Computed values

compound & space group & theory & remark & result \\
\hline
Al1 Cd1 Cl4 & P$\bar{1}$, no. 2 & HSE06+D3(BJ) & - & calculated band gap 3.8 eV \\
Si6 Ta1 Zr2 & C222, no. 21 & hybrid DFT (HSE06) & doubtful: it includes the strain energy of another functional's geometry & energy of formation -0.6 eV/atom \\